Simulation summary

Formula  Symmetry  System  Functional  Theoretical E_g (direct) [eV]  experiment
C14H4S12  P-1  -3% biaxial strain in the (001) plane, other dimensions held  LDA  0.827  -
orthorhombic HgMg4S3Se2  Imm2  -  HSE  2.810  -
tetragonal AgSc4AlSe8  P-42m  -  HSE  2.608  -
monoclinic Na4MgSi2Se6  C2  -  HSE  3.840  band gap 2.85 eV (monoclinic)